Simulation summary

## AlN(10-10), with one F on each top Al and one H on each top N, Cl atom (bonded to Mo; accepting 2 H bonds from N; one of 2 alike) of intact adsorbed MoO2Cl2, coverage 1.08 per nm²
HSE06 ΔSCF on r2SCAN+rVV10 geometries results
remark: its lab check passed, but had no case like this
BE(Cl 2p3/2) relative to E$_{vac}$ of the surface prior to adsorption (single-line experimental calibration): 204.78 eV

## Si$_{4}$O$_{5}$N$_{2}$ film on the Si(001) substrate, added Cl atom (bonded to 1 Si at 2.07 Å; 4.3 Å into the amorphous Si4O5N2 from the interface) at a Si dangling bond (backed by two N and one O) with added Cl (charge 0; 4.2 Å into the amorphous Si4O5N2 from the interface) in a stack
HSE06 ΔSCF results
remark: atoms' shifts narrowly missed their lab check; one small model of the interface
Cl 2p3/2 BE (vs. Si VBM, calibrated to one measured peak): 198.88 eV

## bare β-Si$_{3}$N$_{4}$ (10$\bar{1}$0) surface, Cl atom (bonded to Si, and to Si of the surface) of intact adsorbed SiH2Cl2, at a coverage of 0.76/nm²
HSE06 ΔSCF on r2SCAN+rVV10 geometries results
remark: its lab check passed, but had no case like this; at best metastable, as a reacted form is lower
BE(Cl 2p3/2) relative to E$_{vac}$ of the surface prior to adsorption (single-line experimental calibration): 206.83 eV

## bare a-HfO$_{2}$ surface, Cl atom (in Cl3Hf; bonded to Hf; Cl-Hf 2.35 Å) of reacted HfCl4 (split into Cl3Hf (on Hf and O) and Cl (on Hf)), at a coverage of 0.84/nm²
PBEsol ΔSCF on r2SCAN+rVV10 geometries results
remark: its lab check passed, but had no case like this; one small patch, and a learned potential made the glass; other products may be lower
BE(Cl 2p3/2) relative to E$_{vac}$ of the surface prior to adsorption (single-line experimental calibration): 203.81 eV

## bare Ta(110), Cl atom (bonded to 3 Ta of the surface; one of 4 alike) of reacted MoCl5 (split into Mo (on Ta) and 5 × Cl (on Ta)), coverage 0.81 per nm²
RPBE ΔSCF on r2SCAN+rVV10 geometries results
remark: its lab check passed, but had no case like this; other products may be lower
Cl 2p3/2 BE (vs. E$_{F}$, one-point calibration to experiment): 199.61 eV

## (100)-oriented Si$_{0.5}$Ge$_{0.5}$ with a bare surface (tilted dimers, p(2×2) superstructure), Cl atom (bonded to Ta; Cl-Ta 2.31 Å; one of 3 alike) of intact adsorbed TaCl5, at a coverage of 0.82/nm²
PBEsol ΔSCF on r2SCAN+rVV10 geometries results
remark: its lab check passed, but had no case like this; one random arrangement of the alloy; partly dissociated, with a bond stretched by over 18%; less sure, as electrons probably drifted into a level that the hole pulls down
BE(Cl 2p3/2) relative to E$_{vac}$ of the surface prior to adsorption (single-line experimental calibration): 204.01 eV

## clean Si(111) 2×2, adatom/rest-atom reconstructed, Cl atom (bonded to Si of the surface) of reacted ZrCl4 (split into Cl3Zr (on Si) and Cl (on Si)), at a coverage of 0.65/nm²
r2SCAN ΔSCF on r2SCAN+rVV10 geometries results
remark: its lab check passed, but had no case like this; the real surface's full reconstruction is left out; other products may be lower
BE(Cl 2p3/2) relative to E$_{vac}$ of the surface prior to adsorption (single-line experimental calibration): 203.93 eV

## hydroxylated wurtzite ZnO(0001), with 5.6 bridging OH per nm², Cl atom (in Cl2Ga; bonded to Ga, and to Zn of the surface) of the adsorbed product of the step O-H* + GaCl3 → O-GaCl2* + HCl, coverage 0.92 per nm²
r2SCAN ΔSCF on r2SCAN+rVV10 geometries results
remark: its lab check passed, but had no case like this; the slab has an unscreened polarization field; the slab's own field lowers the top's lines by roughly 0.2 eV against the substrate's; the product may have lower forms
BE(Cl 2p3/2) relative to E$_{vac}$ of the surface prior to adsorption (single-line experimental calibration): 202.53 eV

## clean m-ZrO$_{2}$($\bar{1}$11), Cl atom (bonded to Mo; Cl-Mo 2.29 Å) of intact adsorbed MoOCl4, at a coverage of 0.75/nm²
HSE06 ΔSCF on r2SCAN+rVV10 geometries results
remark: its lab check passed, but had no case like this; partly dissociated, with a bond stretched by over 18%; less sure, as electrons probably drifted into a level that the hole pulls down
BE(Cl 2p3/2) relative to E$_{vac}$ of the surface prior to adsorption (single-line experimental calibration): 203.70 eV

## pristine W(110), Cl atom (bonded to Al, and to W of the surface) of intact adsorbed AlMe2Cl, at a coverage of 0.88/nm²
r2SCAN ΔSCF on r2SCAN+rVV10 geometries results
remark: its lab check passed, but had no case like this; at best metastable, as a reacted form is lower
Cl 2p3/2 BE (vs. E$_{F}$, one-point calibration to experiment): 198.94 eV

## amorphous HfO2 on monolayer MoS2, added Cl atom (bonded to 3 Mo at 2.50 to 2.81 Å; 1.2 Å into the monolayer MoS2 from the interface) at Cl on S's site with added H (charge 0; spin moment 2 μB; 0.5 Å into the monolayer MoS2 from the interface) in a stack
HSE06 ΔSCF on HSE06+D3(BJ) geometries results
remark: atoms' shifts narrowly missed their lab check; one small model of the interface; the mean of any spin-split line
Cl 2p3/2 binding energy referenced to the valence band maximum of monolayer MoS$_{2}$, single-line calibrated: 196.90 eV

## pristine Co(0001), Cl atom (in Cl4W; bonded to W, and to 2 Co of the surface; Cl-W 2.40 Å, Cl-surface Co 2.53 to 2.61 Å) of reacted WCl6 (split into Cl4W (on Co) and 2 × Cl (on Co)), at a coverage of 1.19/nm²
RPBE ΔSCF on r2SCAN+rVV10 geometries results
remark: its lab check passed, but had no case like this; other products may be lower
Cl 2p3/2 BE (vs. E$_{F}$, one-point calibration to experiment): 198.85 eV

## a-HfO$_{2}$/1L-WSe$_{2}$ heterostructure, added Cl atom (bonded to 2 Hf at 2.47 to 2.64 Å with an angle of 92°; 0.9 Å into the amorphous HfO2 from the interface) at an O dangling bond (backed by two Hf) with Cl in place of the O (charge 0; 0.9 Å into the amorphous HfO2 from the interface) in a stack
PBEsol ΔSCF on HSE06+D3(BJ) geometries results
remark: atoms' shifts narrowly missed their lab check; one small model of the interface
Cl 2p3/2 binding energy referenced to the valence band maximum of monolayer WSe$_{2}$, single-line calibrated: 198.40 eV

## pristine α-Al$_{2}$O$_{3}$(0001), Cl atom (bonded to W, and to Al of the surface; one of 2 alike) of intact adsorbed WOCl4, at a coverage of 0.73/nm²
PBEsol ΔSCF on r2SCAN+rVV10 geometries results
remark: its lab check passed, but had no case like this; partly dissociated, with a bond stretched by over 18%; at best metastable, as a reacted form is lower; a bond of the surface opens
BE(Cl 2p3/2) relative to E$_{vac}$ of the surface prior to adsorption (single-line experimental calibration): 204.69 eV

## pristine Rh(111), Cl atom (bonded to 3 Rh of the surface; one of 2 alike) of the adsorbed product of the step TiCl3* → TiCl2* + Cl* (earlier: TiCl4 dissociates at its bond to Cl), at a coverage of 1.01/nm²
r2SCAN ΔSCF on r2SCAN+rVV10 geometries results
remark: its lab check passed, but had no case like this; the product may have lower forms
Cl 2p3/2 BE (vs. E$_{F}$, one-point calibration to experiment): 198.57 eV